First-principles data

[r2SCAN+rVV10 with HSE06 band edges] Fm-3m CeO2(111) on P-3m1 TiS2(0001): VBO (CeO₂ − TiS₂) = -2.40 eV, CBO (CeO₂ − TiS₂) = 0.46 eV
[r2SCAN+rVV10] cubic HfO₂ (110) (distorted by relaxation) grown on fcc Pt (110), which rearranged (remark: this method missed its lab check): high-frequency relative permittivity ε∞ of the film normal to the interface = 4.70
[r²SCAN] VRh/H-terminated diamond (110) metal-semiconductor junction: interfacial energy σ = 1.04 J/m²
[r²SCAN] BeCu on 4H-SiC(0001): interfacial energy σ = 2.05 J/m²
[dielectric-dependent PBE0] a-Zr₀.₇Ti₀.₃O₁.₂₂N₀.₅₂/single-layer WSe₂ insulator-semiconductor interface (remark: a learned potential made the glass; this method failed its lab check): calculated electronic band gap of the insulating layer = 3.715 eV
[r2SCAN+rVV10] rhombohedral Ti₂O₃ (0001) grown on chalcopyrite CuBS₂ (103) (remark: this method failed a lab check: work of separation): work of separation (WoS) = 1.67 J/m²
[r2SCAN+rVV10] Fd-3m YRh2(110) on P21/m ZrSe3(001) (remark: this method failed a lab check: work of separation): work of separation (WoS) = 2.05 J/m²
[r2SCAN+rVV10] fluorite CaF₂ (110) grown on fcc Rh (110) (remark: an idealized interface; this method failed its lab check): clamped-ion inverse interface capacitance = 1.1 m²/F, ΔEOT (frozen ions) = 0.4 Å